Computed values

Calculations on Tc on Ga's site in β-Ga2O3 in C2/m (on the Ga site with 6 O neighbours at a mean 2.00 Å, net spin 3 μB at charge +1 and 2 μB at charge 0) with r²SCAN (remark: the host also self-traps holes; such barriers missed their lab check, and real ones can be far lower) yield a classical barrier for hole capture at charge state 0 (configuration-coordinate diagram) of 1.45 eV.

Calculations on a lanthanum–hydrogen defect pair (La<sub>Hf</sub>–H<sub>i</sub>) in m-hafnia (N↑ − N↓ equivalent to 0 μB at q = 0 and 1 μB at q = -1) with r²SCAN (remark: one charge is never the lowest (negative U); one charge would lose its carrier to a band; from an extrapolated curve; such barriers missed their lab check, and real ones can be far lower) yield a classical activation energy for electron capture at charge 0, from the CC diagram of 0.24 eV and an electron capture barrier from Marcus theory (initial charge state 0) of 0.25 eV.

With DD-r2SCAN, we obtain for a silicon dopant on a nitrogen site in GaN (gallium nitride) (N↑ − N↓ equivalent to 1 μB at q = 0 and 0 μB at q = -1) (remark: from an extrapolated curve; such barriers missed their lab check, and real ones can be far lower) a classical barrier for hole capture at charge state -1 (configuration-coordinate diagram) of 1.25 eV.

Calculations on interstitial O in 4H-SiC in P63mc (net spin 1 μB at charge +1 and 0 μB at charge 0, in a metastable form at charge 0) with HSE06 (remark: the carrier changes its orbital on the way; from an extrapolated curve; such barriers missed their lab check, and real ones can be far lower) yield a classical barrier for hole capture at charge state 0 (configuration-coordinate diagram) of 0.18 eV and an E<sub>b</sub> (Marcus), hole capture, q = 0 of 0.10 eV.

With HSE06, we obtain for an oxygen dopant on a nitrogen site in β-silicon nitride (N site in a shell of 3 Si, mean radius 1.74 Å, charge states -2 and -3 with net moments of 1 μB and 0 μB respectively, the -2 state being metastable) (remark: it has rearranged away from the named sites; one charge is never the lowest (negative U); such barriers missed their lab check, and real ones can be far lower) a classical activation energy for electron capture at charge -2, from the CC diagram of 0.40 eV, an electron capture barrier from Marcus theory (initial charge state -2) of 0.39 eV and an E<sub>b</sub> (Marcus), hole capture, q = -3 of 1.90 eV.

Calculations on a vacancy of O in monoclinic ZrO2 in P21/c (on the O site with 3 Zr neighbours at a mean 2.09 Å, net spin 0 μB at charge +2 and 1 μB at charge +1) with DD-r2SCAN (remark: from an extrapolated curve; such barriers missed their lab check, and real ones can be far lower) yield a classical activation energy for electron capture at charge +2, from the CC diagram of 0.18 eV.

Calculations on interstitial Ru in α-Al2O3 in R-3c (net spin 1 μB at charge -1 and 0 μB at charge -2) with r²SCAN (remark: one charge is never the lowest (negative U); such barriers missed their lab check, and real ones can be far lower) yield a classical activation energy for electron capture at charge -1, from the CC diagram of 0.01 eV, an electron capture barrier from Marcus theory (initial charge state -1) of 0.00 eV and an E<sub>b</sub> (Marcus), hole capture, q = -2 of 2.42 eV.

Calculations on a substitutional gold atom in Ge (germanium) (N↑ − N↓ equivalent to 1 μB at q = 0 and 0 μB at q = -1) with DD-r2SCAN (remark: the spin is unsure; from an extrapolated curve; such barriers missed their lab check, and real ones can be far lower) yield a classical activation energy for electron capture at charge 0, from the CC diagram of 0.37 eV and a classical barrier for hole capture at charge state -1 (configuration-coordinate diagram) of 0.45 eV.